First-principles data

We ran CCSD(T) with measured sublimation enthalpies and rev-vdW-DF2's formation energy of the solid on the reaction Pt(CH2CHCH2)2(g) + SiH3CH3(g) → PtSi(s) + CH3CHCH2(g) + C2H4(g) + C2H2(g) + 2 H2(g) and found that its enthalpy of reaction at 298 K is -0.23 eV.